DFT results

reaction Cu(hfac)2(g) + 5 H2(g) + 8 O2(g) → Cu(s) + 10 CO2(g) + 12 HF(g), hfac: hexafluoroacetylacetonate; RPBE//rev-vdW-DF2 (remark: this method missed its lab check, putting depositions too far uphill); electronic reaction energy -41.23 eV; reaction free energy with each gas at 1 bar (200 °C) -46.55 eV; reaction free energy with each gas at 1 bar (300 °C) -47.77 eV; reaction free energy with each gas at 1 bar (400 °C) -48.99 eV
the reaction Co(EtCp)2(g) + 5 HCHO(g) → Co(s) + 2 cyclo[C(CHCH3)CHCHCHCH](g) + 5 CO(g) + 6 H2(g); optB88-vdW//rev-vdW-DF2 (remark: this method missed its lab check, putting depositions too far uphill); electronic reaction energy 3.78 eV; reaction free energy with each gas at 1 bar (200 °C) -1.82 eV; reaction free energy with each gas at 1 bar (300 °C) -2.75 eV; reaction free energy with each gas at 1 bar (400 °C) -3.69 eV
balanced reaction 5 MoOCl4 + 32 SiHCl3 → Mo5Si3 + 29 SiCl4 + 11 H2 + 5 H2O (solid Mo5Si3, all other species gaseous); RPBE//rev-vdW-DF2 (remark: this method missed its lab check, putting depositions too far uphill); electronic reaction energy -10.92 eV; reaction free energy with each gas at 1 bar (200 °C) -12.45 eV; reaction free energy with each gas at 1 bar (300 °C) -12.81 eV; reaction free energy with each gas at 1 bar (400 °C) -13.17 eV
reaction 2 Al(CH3)3(g) + 1/2 [NiCl2]2(g) → Ni(s) + 2 Al(CH3)2Cl(g) + 2 CH3(g); optB88-vdW//rev-vdW-DF2 (remark: this method missed its lab check, putting depositions too far uphill); electronic reaction energy 0.29 eV; reaction free energy with each gas at 1 bar (200 °C) -0.74 eV; reaction free energy with each gas at 1 bar (300 °C) -0.92 eV; reaction free energy with each gas at 1 bar (400 °C) -1.09 eV
net deposition reaction ZrBr4 (g) + 4⁄3 Si3H8 (g) -> ZrSi2 (s) + 2 SiBr2 (g) + 16⁄3 H2 (g); optB88-vdW//rev-vdW-DF2 (remark: this method missed its lab check, putting depositions too far uphill); electronic reaction energy 2.90 eV; reaction free energy with each gas at 1 bar (200 °C) 0.00 eV; reaction free energy with each gas at 1 bar (300 °C) -0.54 eV; reaction free energy with each gas at 1 bar (400 °C) -1.09 eV
reaction Rh(MeCp)(chd)(g) + 6 NH3(g) → Rh(s) + C6H6(g) + 6 HCN(g) + 21/2 H2(g), chd: 1,3-cyclohexadiene; optB88-vdW//rev-vdW-DF2 (remark: this method missed its lab check, putting depositions too far uphill); electronic reaction energy 11.76 eV; reaction free energy with each gas at 1 bar (200 °C) 2.61 eV; reaction free energy with each gas at 1 bar (300 °C) 1.20 eV; reaction free energy with each gas at 1 bar (400 °C) -0.23 eV
reaction 2/3 Al(CH3)3(g) + MoO2I2(g) → Mo(s) + 2/3 AlI3(g) + 2 CO(g) + 3 H2(g); RPBE//rev-vdW-DF2 (remark: this method missed its lab check, putting depositions too far uphill); electronic reaction energy 3.07 eV; reaction free energy with each gas at 1 bar (200 °C) 0.22 eV; reaction free energy with each gas at 1 bar (300 °C) -0.26 eV; reaction free energy with each gas at 1 bar (400 °C) -0.74 eV
the reaction 5 Ti(CH3)2Cp2(g) + 13 SiH4(g) → Ti5Si3(s) + 10 cyclo[CH(SiH3)CHCHCHCH](g) + 5 C2H4(g) + 16 H2(g); r2SCAN+rVV10//rev-vdW-DF2 (remark: this method missed its lab check, putting depositions too far uphill); electronic reaction energy 9.83 eV; reaction free energy with each gas at 1 bar (200 °C) -0.01 eV; reaction free energy with each gas at 1 bar (300 °C) -1.79 eV; reaction free energy with each gas at 1 bar (400 °C) -3.60 eV
the reaction MoOCl4(g) + Si2Cl6(g) + 6 H2(g) → MoSi2(s) + 10 HCl(g) + H2O(g); RPBE//rev-vdW-DF2 (remark: this method missed its lab check, putting depositions too far uphill); electronic reaction energy 3.29 eV; reaction free energy with each gas at 1 bar (200 °C) 1.24 eV; reaction free energy with each gas at 1 bar (300 °C) 0.78 eV; reaction free energy with each gas at 1 bar (400 °C) 0.33 eV